Calculated properties

Crystal	Symmetry	System	Theory	Remark	Result
MgRb$_{2}$Cl$_{2}$Br$_{2}$ (100) surface	I4/mmm, #139	thickness t = 12.5 Å	r²SCAN+rVV10	doubtful: it includes the strain energy of another functional's geometry	surface energy per unit area 0.31 J m⁻²
CoRu$_{5}$MoW	Amm2, #38	substitutional Pd on the Co site (PdCo), on 1 of 4 sublattice sites	BEEF-vdW	-	N(E) within ~0.4 eV of E$_{F}$ 0.878 states/eV per atom
WV$_{2}$Si$_{6}$	C222, #21	-	DFT-PBEsol	-	formation enthalpy -0.54 eV/atom
ordered InTe$_{0.5}$Se$_{0.5}$	Cm, #8	nanosheet, 2-layer slab	rVV10	-	calculated energy gap 0.87 eV
Si	P21/m	neutral He interstitial, 36-atom cell, from the pure elements	DFT (LDA)	doubtful: it includes the strain energy of another functional's geometry	formation energy E$_{f}$ 0.11 eV
V6Pd3Ni2Ag	C2/m	-	MACE-MPA-0 (machine-learned potential)	-	polycrystalline transverse sound velocity 2.979 km/s; θ$_{D}$^el 415.0 K
LaSeS	Cm	-	DFT-HSE06	-	calculated energy gap 2.28 eV
Pt$_{12}$HfSc$_{3}$	P4/mmm, #123	neutral vacant Sc site (VSc) (site 1 of 2), supercell size: 32 atoms, reference: pure elements	PET-OMat-S (machine-learned potential)	-	formation energy E$_{f}$ 5.12 eV
AuRhSr$_{2}$Ba$_{2}$	P-4m2, #115	-	r²SCAN-L	doubtful: it includes the strain energy of another functional's geometry	formation enthalpy -0.37 eV/atom
MoNbSSe$_{3}$	Pmm2, #25	neutral Se-on-S antisite (SeS), 24-atom simulation cell	rVV10	-	N(E) within ~0.4 eV of E$_{F}$ 0.560 states/eV per atom
NbW2Mo8	C2/m	(001) surface, 11.9 Å film	DFT-HSE06	doubtful: it includes the strain energy of another functional's geometry	surface energy per unit area 3.66 J m⁻²
Al$_{9}$Pd$_{5}$Ag	R3, #146	-	TM	doubtful: it includes the strain energy of another functional's geometry	formation enthalpy -0.56 eV/atom
cobalt(II) tellurite (CoTeO$_{3}$)	Pnma, #62	(001) surface plane, thickness t = 10.5 Å	DFT-r2SCAN	not the ground state	ionization energy 5.05 eV
Ti$_{3}$Ba$_{4}$O$_{10}$	Fmm2, #42	substitutional Zr on the Ti site (ZrTi) (site 1 of 2), on 1 of 6 sublattice sites	r²SCAN+D3(BJ)-ATM	-	ΔE$_{sub}$ -0.84 eV
Sn$_{3}$FeCa	I4mm, #107	-	DFT-PBEsol	-	mean atomic volume 23.5 Å3/atom
BiSnCuSe$_{3}$ (010) surface	P2$_{1}$/m, #11	thickness t = 8.1 Å	DFT-r2SCAN	-	calculated energy gap 0.68 eV
Rh$_{3}$Ti$_{2}$Mg	P4/mmm, #123	neutral interstitial B atom (B$_\text{i}$), 24-atom simulation cell	vdW-DF-cx	-	N(E) within ~0.4 eV of E$_{F}$ 0.622 states/eV per atom
CuAg$_{2}$Mg (110) surface	Fm-3m, #225	thickness t = 4.4 Å	HSE12s	doubtful	N(E) within ~0.2 eV of E$_{F}$ 0.363 states/eV per atom
VMnP$_{2}$O$_{8}$F$_{2}$	P-1, #2	neutral vacant P site (Va$_\text{P}$), 28-atom simulation cell	r²SCAN+rVV10	doubtful	total magnetic moment per cell 3 Bohr magnetons; largest local magnetic moment (spin contribution) 2.185 Bohr magnetons
Zn$_{3}$NiY	P2$_{1}$/m, #11	-	r²SCAN-L	-	calculated energy gap 0.00 eV
Al$_{3}$CuNi$_{2}$	P2$_{1}$/m, #11	neutral vacant Cu site (VCu), 24-atom simulation cell	DFT-PBEsol	-	N(E) within ~0.4 eV of E$_{F}$ 0.320 states/eV per atom
Bi$_{4}$CuTe$_{7}$	P-3m1, #164	substitutional Sn on the Bi site (SnBi) (site 2 of 2), on 1 of 12 sublattice sites	TM	-	N(E) within ~0.4 eV of E$_{F}$ 0.483 states/eV per atom
antifluorite dilithium sulfide	Fm-3m, #225	neutral interstitial H atom (H$_\text{i}$), 48-atom simulation cell	DFT-PBEsol	-	maximum displacement of a host atom from its unrelaxed position 0.029 Å
Al$_{5}$PSb$_{3}$As	Cm, #8	-	DFT-PBEsol	doubtful	⟨ε$_{∞}$⟩ 11.14; mean long-wavelength refractive index 3.337